Q: What does HSE06 (partly with r²SCAN force constants) + T-matrix and Boltzmann transport give for Al on C's site in 4H-SiC [P63mc] (4H polytype, hexagonal (h) C site, charge +3, 2 unpaired electrons, Al relaxed off the site, like an interstitial beside a vacancy, no free-carrier scattering, 1e20 defects/cm³, averaged over directions) (remark: the same calculation in r2SCAN missed its lab check on dopants that give free carriers; the defect's scattering is probably a little low; leaves out scattering by the defect's spin or reorientation; from a small supercell, whose images affect the defect strongly)?
A: The phonon thermal conductivity at 300 K with defect-induced force-constant changes but no mass difference is 171 W m-1 K-1.

Task: estimate the r²SCAN + T-matrix and Boltzmann transport result for the point defect Te$_{\mathrm{Si}}$ in Si (neutral charge state) (remark: this method missed its lab check; rough, as it's largely extrapolated to long waves; rough, as its electronic state depends on the k-points; sensitive to a small gap between the defect's levels).
Answer: phonon thermal conductivity at 300 K and a defect density of 1 × 10²¹ cm⁻³ 18.0 W m-1 K-1

Q: What does r²SCAN + T-matrix and Boltzmann transport give for vanadium incorporated on the indium sublattice in ZnInGaO$_{4}$ [R3m] (ordered model, q = +1, 1 unpaired electron(s), no phonon–free-carrier scattering, direction-averaged) (remark: this method missed its lab check on dopants that give free carriers; the defect's scattering is probably a little low; leaves out scattering by the defect's spin or reorientation; the change in the bonds probably reaches beyond the atoms calculated; the real, disordered material conducts heat much less well)?
A: The lattice thermal conductivity at 300 K for a defect concentration of 1 × 10¹⁷ cm⁻³ is 24.0 W m-1 K-1, the κ$_{lat}$(300 K) at a defect concentration of 1×10¹⁸ cm⁻³ is 23.9 W m-1 K-1, the lattice thermal conductivity at 300 K for a defect concentration of 1 × 10¹⁹ cm⁻³ is 23.4 W m-1 K-1, the κ$_{L}$ at 300 K with 1 × 10²⁰ defects/cm³ is 20.1 W m-1 K-1 and the phonon thermal conductivity at 300 K and a defect density of 1 × 10²¹ cm⁻³ is 12.4 W m-1 K-1.

Task: estimate the PBEsol (partly with r²SCAN force constants) + T-matrix and Boltzmann transport result for the point defect Pt$_{\mathrm{Ga}}$ in GaAs (charge +1, defect conc. 1E20 cm-3, w/o free-carrier scattering) (remark: the same calculation in r2SCAN missed its lab check on dopants that give free carriers; the defect's scattering is probably a little low; rough, as its electronic state depends on the k-points; the force constants are rough; sensitive to a small gap between the defect's levels).
Answer: LTC at 300 K with a 20 nm boundary MFP 4.20 W m-1 K-1, LTC at 300 K with a 100 nm boundary MFP 6.84 W m-1 K-1 and LTC at 300 K with a 1000 nm boundary MFP 9.38 W m-1 K-1

Task: estimate the PBEsol (partly with r²SCAN force constants) + T-matrix and Boltzmann transport result for the point defect Ti$_{\mathrm{In}}$ in InN (defect charge +1, conc. 1E20 cm-3, w/o free-carrier scattering, directional avg.) (remark: the same calculation in r2SCAN missed its lab check on dopants that give free carriers; the defect's scattering is probably a little low; from a small supercell, whose images affect the defect strongly; the host's gap nearly or wholly closes in this functional).
Answer: phonon thermal conductivity at 300 K with defect-induced force-constant changes but no mass difference 78.2 W m-1 K-1

Task: estimate the r²SCAN + T-matrix and Boltzmann transport result for Gd on Ga's site in beta-Ga2O3 [C2/m] (octahedral Ga site, neutral, 1e20 defects/cm³, averaged over directions) (remark: this method missed its lab check).
Answer: κ$_{lat}$ at 300 K with the defects modeled as pure mass disorder 16.6 W m-1 K-1 and phonon thermal conductivity at 300 K with defect-induced force-constant changes but no mass difference 14.8 W m-1 K-1

Task: estimate the HSE06 (partly with r²SCAN force constants) + T-matrix and Boltzmann transport result for the point defect B$_{\mathrm{i}}$ in GaN (+1 charge state, excluding phonon scattering by free carriers, isotropic average) (remark: the same calculation in r2SCAN missed its lab check on dopants that give free carriers; the defect's scattering is probably a little low).
Answer: lattice thermal conductivity at 300 K for a defect concentration of 1 × 10¹⁷ cm⁻³ 238 W m-1 K-1, κ$_{lat}$(300 K) at a defect concentration of 1×10¹⁸ cm⁻³ 235 W m-1 K-1, lattice thermal conductivity at 300 K for a defect concentration of 1 × 10¹⁹ cm⁻³ 210 W m-1 K-1, κ$_{L}$ at 300 K with 1 × 10²⁰ defects/cm³ 126 W m-1 K-1 and phonon thermal conductivity at 300 K and a defect density of 1 × 10²¹ cm⁻³ 49.3 W m-1 K-1

Task: estimate the PBEsol (partly with r²SCAN force constants) + T-matrix and Boltzmann transport result for Zn on Si's site in beta-Si3N4 [P63/m] (neutral, 2 unpaired electrons, averaged over directions) (remark: the same calculation in r2SCAN missed its lab check; leaves out scattering by the defect's spin or reorientation; may not be converged in the phonon mesh; this method makes the pure crystal's conductivity far too high; the force constants are rough; sensitive to a small gap between the defect's levels).
Answer: lattice thermal conductivity at 300 K for a defect concentration of 1 × 10¹⁷ cm⁻³ 162 W m-1 K-1, κ$_{lat}$(300 K) at a defect concentration of 1×10¹⁸ cm⁻³ 156 W m-1 K-1, lattice thermal conductivity at 300 K for a defect concentration of 1 × 10¹⁹ cm⁻³ 119 W m-1 K-1 and κ$_{L}$ at 300 K with 1 × 10²⁰ defects/cm³ 53.6 W m-1 K-1

Task: estimate the HSE06 (partly with r²SCAN force constants) + T-matrix and Boltzmann transport result for the point defect F$_{\mathrm{i}}$ in monoclinic HfO$_{2}$ (defects of charge -1 at 1 x 10^20 /cm^3, no scattering by free electrons or holes, axis convention c > b > a) (remark: the same calculation in r2SCAN missed its lab check on dopants that give free carriers; the defect's scattering is probably a little low; the host's anharmonic force constants fit less well than usual).
Answer: a-axis phonon thermal conductivity at 300 K 10.9 W m-1 K-1, κ$_{ph}$ (∥ b, T = 300 K) 11.6 W m-1 K-1 and lattice thermal conductivity perpendicular to the ab plane at 300 K 9.35 W m-1 K-1

Task: estimate the r²SCAN + T-matrix and Boltzmann transport result for the point defect Ni$_{\mathrm{i}}$ in InP (q = +1, S = 1/2, n$_{def}$ = 1 × 10²⁰ cm⁻³, no scattering by free electrons or holes) (remark: this method missed its lab check on dopants that give free carriers; the defect's scattering is probably a little low; leaves out scattering by the defect's spin or reorientation).
Answer: LTC at 300 K with a 20 nm boundary MFP 3.70 W m-1 K-1, LTC at 300 K with a 100 nm boundary MFP 7.80 W m-1 K-1 and LTC at 300 K with a 1000 nm boundary MFP 15.0 W m-1 K-1

Q: What does PBEsol (partly with r²SCAN force constants) + T-matrix and Boltzmann transport give for N on O's site in bixbyite In2O3 [Ia-3] (charge -1, no free-carrier scattering, 1e20 defects/cm³) (remark: the same calculation in r2SCAN missed its lab check on dopants that give free carriers)?
A: The κ$_{lat}$ at 300 K with the defects modeled as pure mass disorder is 12.8 W m-1 K-1.

Task: estimate the PBEsol (partly with r²SCAN force constants) + T-matrix and Boltzmann transport result for the point defect As$_{\mathrm{Mg}}$ in MgO (uncharged, spin moment 1 μ$_{B}$ per defect, 1e20 defects per cm³) (remark: the same calculation in r2SCAN missed its lab check; leaves out scattering by the defect's spin or reorientation).
Answer: κ$_{lat}$ at 300 K with the defects modeled as pure mass disorder 45.5 W m-1 K-1 and phonon thermal conductivity at 300 K with defect-induced force-constant changes but no mass difference 38.1 W m-1 K-1

Q: What does r²SCAN + T-matrix and Boltzmann transport give for the point defect W$_{\mathrm{i}}$ in zinc-blende BN (neutral charge state) (remark: this method missed its lab check)?
A: The lattice thermal conductivity at 300 K for a defect concentration of 1 × 10¹⁷ cm⁻³ is 802 W m-1 K-1, the κ$_{lat}$(300 K) at a defect concentration of 1×10¹⁸ cm⁻³ is 729 W m-1 K-1, the lattice thermal conductivity at 300 K for a defect concentration of 1 × 10¹⁹ cm⁻³ is 464 W m-1 K-1 and the κ$_{L}$ at 300 K with 1 × 10²⁰ defects/cm³ is 147 W m-1 K-1.

Q: What does r²SCAN + T-matrix and Boltzmann transport give for the point defect Mo$_{\mathrm{i}}$ in zinc-blende BP [F$\bar{4}$3m] (neutral charge state) (remark: this method missed its lab check; may not be converged in the phonon mesh; rough, as an atom is too loosely held to be harmonic)?
A: The lattice thermal conductivity at 300 K for a defect concentration of 1 × 10¹⁷ cm⁻³ is 464 W m-1 K-1, the κ$_{lat}$(300 K) at a defect concentration of 1×10¹⁸ cm⁻³ is 411 W m-1 K-1, the lattice thermal conductivity at 300 K for a defect concentration of 1 × 10¹⁹ cm⁻³ is 240 W m-1 K-1 and the κ$_{L}$ at 300 K with 1 × 10²⁰ defects/cm³ is 72.0 W m-1 K-1.

Task: estimate the PBEsol (partly with r²SCAN force constants) + T-matrix and Boltzmann transport result for the point defect W$_{\mathrm{C}}$ in C [Fd$\bar{3}$m] (q = +2, W relaxed off-site, no electron–phonon scattering) (remark: the same calculation in r2SCAN missed its lab check on dopants that give free carriers; from a small supercell, whose images affect the defect strongly).
Answer: lattice thermal conductivity at 300 K for a defect concentration of 1 × 10¹⁷ cm⁻³ 2260 W m-1 K-1, κ$_{lat}$(300 K) at a defect concentration of 1×10¹⁸ cm⁻³ 2020 W m-1 K-1, lattice thermal conductivity at 300 K for a defect concentration of 1 × 10¹⁹ cm⁻³ 1190 W m-1 K-1 and κ$_{L}$ at 300 K with 1 × 10²⁰ defects/cm³ 327 W m-1 K-1

Q: What does HSE06 (partly with r²SCAN force constants) + T-matrix and Boltzmann transport give for the point defect Fe$_{\mathrm{i}}$ in AlN (q = +3, S = 1/2, no electron-phonon scattering, defect density 1e20 cm⁻³, orientational average) (remark: the same calculation in r2SCAN missed its lab check on dopants that give free carriers; the defect's scattering is probably a little low; leaves out scattering by the defect's spin or reorientation)?
A: The LTC at 300 K with a 20 nm boundary MFP is 25.4 W m-1 K-1, the LTC at 300 K with a 100 nm boundary MFP is 50.2 W m-1 K-1 and the LTC at 300 K with a 1000 nm boundary MFP is 89.3 W m-1 K-1.

Q: What does r²SCAN + T-matrix and Boltzmann transport give for interstitial P in diamond-cubic Ge [Fd-3m] (charge -1, no free-carrier scattering) (remark: this method missed its lab check on dopants that give free carriers; rough, as its electronic state depends on the k-points; rough, as an atom is too loosely held to be harmonic; sensitive to a small gap between the defect's levels)?
A: The lattice thermal conductivity at 300 K for a defect concentration of 1 × 10¹⁷ cm⁻³ is 60.3 W m-1 K-1, the κ$_{lat}$(300 K) at a defect concentration of 1×10¹⁸ cm⁻³ is 59.4 W m-1 K-1, the lattice thermal conductivity at 300 K for a defect concentration of 1 × 10¹⁹ cm⁻³ is 53.2 W m-1 K-1, the κ$_{L}$ at 300 K with 1 × 10²⁰ defects/cm³ is 34.7 W m-1 K-1 and the phonon thermal conductivity at 300 K and a defect density of 1 × 10²¹ cm⁻³ is 14.5 W m-1 K-1.

Q: What does r²SCAN + T-matrix and Boltzmann transport give for interstitial Ni in alpha-Al2O3 [R-3c] (neutral, 1e20 defects/cm³, averaged over directions) (remark: this method missed its lab check)?
A: The LTC at 300 K with the defect modelled as massless and altering only the interatomic force constants is 27.1 W m-1 K-1.